| Compound | Symmetry | System | Theory | Remark | Result | measured |
|---|---|---|---|---|---|---|
| Al2GaInSb4 | I-42m | - | TPSS | - | formation energy from the elements -0.11 eV/atom | - |
| LaY | P-6m2 | (11-20) surface, 10.7 Å film | DFT (PBE) | doubtful: it includes the strain energy of another functional's geometry | γ_surf 0.79 J m-2 | - |
| TiHf2N3 | C2/m | - | PET-OMAD-S (machine-learned potential) | - | atomic volume 10.7 Å3/atom | - |
| ordered Ge2.5Si0.5N4 | I-4 | V_N⁰ (next to 2 Ge and 1 Si), 28-atom supercell, referenced to the pure elements | DFT (PBE) | doubtful: it includes the strain energy of another functional's geometry | energy of formation 3.15 eV | - |
| ordered W0.4Mo0.6(100) surface | C2/m | 10.5 Å slab | DFT (PBEsol) | - | average nearest-neighbor distance 2.649 angstrom; vertical distance between the film's topmost and bottommost nuclei 9.492 angstrom; shortest interatomic distance 2.581 angstrom | - |
| ordered Sn0.1875Si0.1875Ge0.625 | Imm2 | - | HSEsol | doubtful: the step to a band edge, which was taken from another method's bands, may not hold here | computed energy of the lowest unoccupied state relative to the highest occupied state 0.000 eV | - |
| Co2PBr(11-20) surface | P-6m2 | 4.9 Å slab | DFT (PBEsol) | - | density of states within about 0.2 eV of the Fermi energy 1.070 states/eV per atom | - |
| chalcopyrite InAgSe2(110) surface | - | 8.6 Å slab | HSEsol | - | computed E_g 1.93 eV | bulk InAgSe2 (chalcopyrite, I-42d): band gap = 1.24 eV (direct) |
| S | Cmmm | - | DFT (LDA) | - | density of states within about 0.2 eV of the Fermi energy 0.431 states/eV per atom; mean magnitude of the group velocity on the Fermi surface 15.34 10⁵ m/s | - |
| VO2(B) | C2/m | (001) surface, 18.5 Å film | DFT (PBE) | - | total magnetic moment per atom 0.33 μB/atom | - |
| BiAgS2 | R-3m | Ag_Bi⁰, 28-atom supercell, referenced to the pure elements | PET-OMat-S (machine-learned potential) | - | energy of formation 1.16 eV | - |
| SnIn4(010) surface | C2/m | 3.6 Å slab | DFT (LDA) | - | WF 4.16 eV | - |